First-principles data

SiCl3CH3 on Si-terminated NiSi2(111); rev-vdW-DF2; intramolecular C–H bond length of the adsorbed species: 1.10 Å; intramolecular C–Si bond length of the adsorbed species: 1.85 Å; longest silicon-chlorine bond length in the adsorbate: 2.06 Å
SiCl3OCH3 on Si-terminated NbSi2(10-12); rev-vdW-DF2; intramolecular C–H bond length of the adsorbed species: 1.10 Å; intramolecular C–O bond length of the adsorbed species: 1.44 Å; intramolecular O–Si bond length of the adsorbed species: 1.63 Å; longest silicon-chlorine bond length in the adsorbate: 2.05 Å